Calculated properties

We ran transition-state theory on r2SCAN+rVV10 on a lone Nb ad-atom directly on GaN(10-10), with no layer in between (remark: this method missed its lab check on barriers; the adatom is metastable, as it's lower once it enters or rearranges the surface; assumes that the spin changes freely along the path) and found that its site-to-site jump frequency per path along the easiest direction at 25 °C is 5e-09 s⁻¹, its site-to-site jump frequency per path along the easiest direction at 100 °C is 9.6e-05 s⁻¹, its site-to-site jump frequency per path along the easiest direction at 250 °C is 7.4 s⁻¹ and its site-to-site jump frequency per path along the easiest direction at 400 °C is 3800 s⁻¹.

We ran ωB97M-V//ωB97X-D3(BJ) on the gas-phase reaction of Rh(hfac)(CO)$_2$ with Si$_2$H$_6$ to give Rh(SiH$_3$)$_2$(hfac)(CO)$_2$ (hfac: hexafluoroacetylacetonate) and found that its Eckart κ(T) for the highest transition state at T = 100 °C is 1, its Eckart κ(T) for the highest transition state at T = 200 °C is 1, its Eckart κ(T) for the highest transition state at T = 300 °C is 1 and its Eckart κ(T) for the highest transition state at T = 400 °C is 1.

When the Ge–F bond-breaking reaction of Ge(OH)$_3$-F with HF in water (with 3 extra explicit water molecules and 1 M etchant, via an associative route other than the lowest route identified) is calculated with LC-ωPBE-D3(BJ)/SMD//B3LYP-D4 (remark: this method missed its lab check), the ΔG‡ at 25 °C (maximum rise in G from the reactants or any prior minimum) is 42.8 kJ/mol.

When an O atom (bonded to 3 Ga; 3.27 Å from the defect) at interstitial H (charge +1; as a hydroxyl; nearest metals Ga at 2.3 Å, Ga at 2.5 Å, Ga at 2.5 Å, Ga at 2.7 Å and Ga at 3.2 Å) in non-crystalline In-Ga oxide of metal composition In:Ga = 1:5 is calculated with r2SCAN (remark: not checked against measurements; a learned potential made the glass; without the cell's charged background, about 0.2 eV higher per unit of positive charge; with the core hole its sign may differ), the initial-state chemical shift of the O 1s binding energy from its mean in the defect-free film is -0.86 eV and the initial-state chemical shift of the O 1s XPS binding energy from the same atom's defect-free value is 0.12 eV.

When an O atom (bonded to 2 Ga and 1 Zn at 1.84 to 2.00 Å) in amorphous 2:1:3 indium-gallium-zinc oxide (defect-free, melt-quenched sample 6) is calculated with r2SCAN (remark: such values missed their lab check; a learned potential made the glass), the ¹⁷O quadrupole coupling constant (C_Q) is 4.02 MHz and the EFG asymmetry parameter η is 0.85.

We ran optB88-vdW//rev-vdW-DF2 on CHOH(ads) on Rh(111) with an initial acetylacetonate coverage of 1.9 per nm² (1.57 nm² cell, acac: acetylacetonate) (remark: the same calculation in rev-vdW-DF2 missed its lab check on clean surfaces; the clean surface's cell may differ in width) and found that its coverage-induced change in adsorption energy from the clean surface (positive if weaker) is -0.14 eV.

We ran rev-vdW-DF2 on substitutional Mg at a site 0.3 Å below the Ru(10-11) surface (remark: this method missed its lab check on pure metals) and found that its formation energy of substitutional Mg on the Ru site (referenced to the elemental solids) is -0.81 eV and its ΔE$_{seg}$ (this site minus the equivalent site at 4.4 Å depth) is -1.43 eV.

We ran rev-vdW-DF2 on adsorbed CH$_3$CHO on Pt(111) (remark: this method missed its lab check) and found that its E$_{ads}$ (negative if bound) is -0.59 eV and its E$_{form}$ (ref. CH$_4$(g), H$_2$O(g), H$_2$(g)) is 1.96 eV.

We ran LC-ωPBE on an As_2O≡Ga• centre near the interface of Al$_2$O$_3$ on Ga-terminated GaAs(001) (0.5 Å into the GaAs from interface 2, the lower cation-terminated (001) face of GaAs against Al2O3, total charge 0, reaction: Ga• + HCl → Ga-Cl + H) (remark: one path at one site in one model; an end point may not be fully relaxed; may include a change elsewhere in the stack; not checked against measurements) and found that its E(separated products) − E(separated reactants) is 0.60 eV.

When F on O's site next to F on O's site in HfO2 [Pca21] (charge +1, spin 1/2, on the O site with 3 Hf at a mean 2.10 Å and the O site with 3 Hf at a mean 2.10 Å, about C1 symmetry, nucleus: Hf with 7 O at 2.07 to 2.25 Å, 3.18 Å from the atom with the most spin) is calculated with r2SCAN on HSE06 geometries (remark: this charge is never the stable one; the electron may be partly the host's own), the Voronoi spin population of the atom is 0.211 electrons.

We ran RPBE on a Si DB backed by three Si atoms near the Si(001)/HfO$_2$ interface (0.7 Å into the Si from interface 2, the lower (001) face of Si against HfO2, total charge 0, reaction: Si-H + NH3 → Si-NH2 + H2) (remark: one path at one site in one model; an end point may not be fully relaxed; the products have a lower arrangement; not checked against measurements) and found that its product-state energy referenced to the isolated neutral passivated defect and gaseous NH$_3$ is 0.32 eV.

We ran r2SCAN on interstitial O near the interface of HfO2/SiO2 on Si0.5Ge0.5(001) strained to Si (0.8 Å into the amorphous SiO2 from interface 1, the upper (001) face of Si0.5Ge0.5 against SiO2, bonded to 2 Si at charge 0, bonded to 2 Si at charge -2) (remark: one site in one model; includes a wider rearrangement of the stack; its rebonding leaves an atom further out short of a bond; not converged with the cell's size; its depth differs with its charge; the same calculation in HSE06 missed its lab check) and found that its effective correlation energy U for defect charge q = -1 is 0.20 eV.

We ran TASK on r2SCAN geometries on SiGe (F-43m) at 6.25% Be occupancy of the Ge site (1.5×10²¹ Be atoms per cm³) (long-range-ordered alloy, regularly spaced neutral dopants, constrained to the pristine r2SCAN cell, no SO coupling) (remark: not checked against measurements) and found that its energy of the VBM above the Fermi level for the undoped host at the same hole concentration, assuming rigid bands is 0.744 eV and its g(E$_F$) of the undoped host in the rigid-band model at equal hole concentration is 7e+21 per eV per cm³.

When C on Si's site with added H near the interface of SiO2 on 4H-SiC(11-20) (0.9 Å into the 4H-SiC from interface 1) is calculated with TASK (remark: one site in one model; the same calculation in HSE06 missed its lab check), the E(+1/-1) − E$_V$ in terms of the 4H-SiC valence band edge is 1.16 eV.

When a Pt substitutional on Hf in ordered Hf$_{0.5}$Zr$_{0.5}$O$_2$ [P2$_1$] (chemically ordered alloy) is calculated with DD-RSH-CAM, the lowest stable charge state q is -4 e.

When an Ag substitutional on Si in 4H-silicon carbide (4H polytype, charge 0, spin 3/2, on the hexagonal site of Si, about C3v symmetry, nucleus: Si with 4 C at 1.85 to 1.89 Å, 3.13 Å from the atom with the most spin, mean of 3 alike) is calculated with HSE06 (remark: the isotropic part lacks core polarization), the ²⁹Si principal hyperfine coupling constant (smallest in magnitude) is 4.71 MHz, the ²⁹Si hyperfine parameter A$_2$ (principal values ordered by magnitude) is 5.62 MHz and the ²⁹Si A-tensor eigenvalue of greatest magnitude is 5.67 MHz.

When the C-Bi pair (C$_{Si}$–Bi$_{Si}$) in diamond cubic silicon [Fd-3m] (net magnetization 0 μB (q = +1), 1 μB (q = 0)) is calculated with HSE06 + one-dimensional multiphonon theory (remark: depends on where the coupling is taken; such values missed their lab check badly, and real capture can be far faster), the direct non-radiative multiphonon capture cross-section for holes at room temperature, defect initially in charge state 0 is 2.3e-18 cm², the direct non-radiative multiphonon capture cross-section for holes at 150 K, defect initially in charge state 0 is 3.9e-19 cm², the direct non-radiative multiphonon capture cross-section for holes at 450 K, defect initially in charge state 0 is 5.5e-18 cm², the direct multiphonon hole capture coefficient at room temperature for the defect in charge state 0 is 3.6e-11 cm³/s and the activation energy of the hole capture cross section near 300 K for charge state 0 is 0.06 eV.

When the gas-phase dissociative electron attachment e⁻ + Se(NEt2)(OH) → Se(OH) + NEt2⁻ is calculated with PBE0-D3(BJ)//ωB97X-D3(BJ) (remark: not checked against measurements), the thermochemical threshold at 0 K is 1.57 eV.

We ran HSE06 on the Bi-Bi pair (Bi$_{Ge}$–Bi$_{Ge}$) in α-germanium (lowest-energy configuration for each charge state) and found that its relaxation volume of the defect with charge 0 is 31.2 Å^3, its rate of change of formation energy with (001) in-plane biaxial tensile strain at charge 0 is -184 meV/%, its lowest slope of formation energy vs. tensile strain among defect orientations, uniaxial stress along [110], charge 0 is -100 meV/% and its highest slope of formation energy vs. tensile strain among defect orientations, uniaxial stress along [110], charge 0 is -80 meV/%.

When InGaZnO4 (R3m) with Si on 4% of the Zn sites (4.9×10²⁰ cm⁻³) (crystal with Ga and Zn in separate layers, periodic array of neutral dopants, at the undoped r2SCAN lattice, site symmetry m, no spin-orbit coupling) is calculated with r2SCAN (remark: the same calculation in HSE06 missed its lab check), the calculated host band gap change from the same number of free electrons alone (jellium countercharge, no dopant atoms) is -0.002 eV, the blue shift of the absorption edge of the undoped host at the same electron concentration in jellium is 1.145 eV, the m*$_e$,opt of the undoped host at matched carrier density with jellium compensation is 0.413 m_0 and the bare plasma energy of the jellium-doped host at the same electron density is 1.81 eV.

We ran harmonic transition-state theory on optB88-vdW//rev-vdW-DF2 on TaNBr$_4$* dissociation into TaBr$_4$* and N* on the N-terminated ε-TaN(10-11) surface (remark: the same calculation in rev-vdW-DF2 missed its lab check on barriers; a lower path, on which other bonds change too, may exist) and found that its log10 of the forward rate constant in s⁻¹ at 200 °C is -12.8, its log10 of the forward rate constant in s⁻¹ at 300 °C is -8.3, its log10 of the forward rate constant in s⁻¹ at 400 °C is -5.2 and its log10(k$_{rev}$/s⁻¹) at 300 °C, per site at unit coverages is -5.5.

When interstitial Ti in InAl3P4 [P-43m] (an ordered alloy) is calculated with r2SCAN with HSE06 band edges (remark: a lower state may be missing; a charge may not be stable; a further charge may be stable), the highest stable charge state is 4 e and the lowest stable charge state q is -1 e.

When Cu substituting for Ga near the a-Al$_2$O$_3$/a-InGa$_3$Zn$_2$O$_8$ interface (0.4 Å into the amorphous InGa3Zn2O8 from interface 1, at a site bonded to 4 O, Fermi level at the VBM of amorphous InGa3Zn2O8, against fcc Cu and α-Ga) is calculated with r2SCAN (remark: one site in one model; not checked against measurements), the E$_{form}$(q = 0) is 4.33 eV and the E$_{form}$(q = -1) is 5.30 eV.

When the N-Cl pair (N$_{O}$–Cl$_{O}$) in beta-gallium oxide [C2/m] (charge +1, spin 1/2, on the O site with 3 Ga at a mean 1.91 Å and the O site with 3 Ga at a mean 1.87 Å, about C1 symmetry, nucleus: Ga with 3 O at 1.83 to 1.86 Å and 1 N at 1.89 Å, 1.89 Å from the atom with the most spin) is calculated with r2SCAN on HSE06 geometries, the ⁶⁹Ga quadrupolar coupling constant C$_Q$ is 15.2 MHz and the Voronoi spin population of the atom is -0.003 electrons.

When vacancy-mediated migration of Be in cubic ZrN (zirconium nitride) [Fm-3m] (Zr-site substitutional–vacancy pair, vacancy also on the Zr site) is calculated with r2SCAN (remark: not checked against measurements), the E$_b$(solute–vacancy), with E$_b$ > 0 for attraction is 0.35 eV.

We ran r2SCAN on an extra In atom in amorphous TaB2 (relaxed from the largest voids, mean over sites) (remark: not checked against measurements; a learned potential made the glass) and found that its incorporation energy with respect to bulk In is 3.74 eV.

We ran LAK on r2SCAN geometries on a Ga atom (bonded to 4 O; 3.91 Å from the defect) at interstitial H (charge -1; as a hydroxyl; nearest metals Ga at 2.4 Å, Zn at 2.4 Å, Zn at 2.5 Å, Ga at 3.0 Å and Ga at 3.4 Å) in amorphous Ga-Zn oxide (Ga:Zn = 2:1) (remark: such values missed their lab check; a learned potential made the glass; metals trap two of the electrons; includes a lasting rearrangement of the glass) and found that its NQCC C_Q for Ga-71 is -13.4 MHz.

We ran PBEsol on HSE06 geometries on the O-Sn pair (O$_{i}$–Sn$_{In}$) in c-indium oxide (charge 0, spin 1/2, on the In site with 6 O at a mean 2.19 Å, about C1 symmetry, nucleus: In with 6 O at 2.13 to 2.31 Å, 3.17 Å from the atom with the most spin) (remark: this charge is never the stable one; the isotropic part lacks core polarization) and found that its ¹¹⁵In isotropic hyperfine constant is -57.5 MHz and its ¹¹⁵In dipolar hyperfine coupling T (A∥ = A$_{iso}$ + 2T) is -1.06 MHz.

When diffusion of zirconium along the Σ3 (111)[1-10] symmetrical tilt grain boundary in face-centered cubic aluminum is calculated with r2SCAN (remark: this method missed its lab check), the activation energy for migration of the Zr–vacancy pair on Al sites along [1-10] is 1.44 eV and the activation energy for migration of the Zr–vacancy pair on Al sites along [11-2] is 1.44 eV.

When the Na-Zr pair (Na$_{i}$–Zr$_{Si}$) in quartz (silica) [P3$_2$21] (charge 0, spin 1/2, about C1 symmetry, nucleus: Na with 6 O at 2.14 to 2.47 Å, part of the defect, 3.16 Å from the atom with the most spin) is calculated with PBEsol on HSE06 geometries (remark: this charge is never the stable one; the sign means little, as η is near 1), the ²³Na quadrupolar coupling constant C$_Q$ is 5.05 MHz.

When the reaction CoH* → Co* + H* on Co/Si-terminated CoSi2(110) is calculated with RPBE//rev-vdW-DF2, the forward barrier E$_a$,fwd, referenced to the adsorbed reactant is 0.30 eV.

We ran r2SCAN on an O atom (bonded to 3 In and 1 Ga; 3.72 Å from the defect) at an O vacancy (charge +2; the missing O was bonded to 3 In and 1 Ga; nearest metals In at 2.3 Å, Ga at 2.4 Å, In at 2.6 Å, In at 2.8 Å and In at 3.8 Å) in non-crystalline In-Ga oxide of metal composition In:Ga = 1:1 (remark: not checked against measurements; a learned potential made the glass; without the cell's charged background, about 0.2 eV higher per unit of positive charge; with the core hole its sign may differ) and found that its initial-state chemical shift of the O 1s binding energy from its mean in the defect-free film is 0.36 eV and its initial-state chemical shift of the O 1s XPS binding energy from the same atom's defect-free value is 0.01 eV.